Calculated properties

PBEsol predicts that AlZn [Pmma] has an electronic DOS in a window of about ±0.4 eV centered on the Fermi energy of 0.360 states/eV per atom and a mixing energy relative to Al and Zn in the P63/mmc structure of 65.37 meV per atom.
PBEsol predicts that a neutral Si-on-Ge antisite in GeSi₅ [I-4m2] (Si-rich case, periodic cell with 30 atoms) has an E_form of 0.00 eV.
PBE gives the (0 1 0) face of calcium diantimonide [P2₁/m] (d_slab = 6.4 Å) a γ_surf of 0.65 J m⁻².
rev-vdW-DF2 gives the (11-20) face of NNbTa [P3m1] (d_slab = 4.6 Å) (remark: doubtful: it includes the strain energy of another functional's geometry) a γ_surf of 2.98 J m⁻².